First-principles data

Mn4Co3NiAl4Si4 (space group P-43m, #215)
functional: PET-OMat-S (machine-learned potential)
K_0: 204 GPa

Pt6Si3Ge (space group C2/m)
functional: PET-OMat-S (machine-learned potential)
K_0: 190 GPa

In5AlGa2Te8 (space group C2)
functional: PET-OMat-S (machine-learned potential)
K_0: 19 GPa

ZnSnPAs (space group Cc, #9)
functional: DFT (PBE)
K_0: 59 GPa

Hg2ZnCdTe4 (space group I-42m, #121)
functional: SevenNet-l3i5 (machine-learned potential)
K_0: 36 GPa

NbMo5 (space group P2/m)
functional: DFT (PBE)
K_0: 244 GPa

CoPt3Ni2 (space group P4/mmm, #123)
functional: PET-OMat-S (machine-learned potential)
K_0: 195 GPa

Nb4Si3C (space group Pm-3m)
functional: PET-OMAD-S (machine-learned potential)
K_0: 178 GPa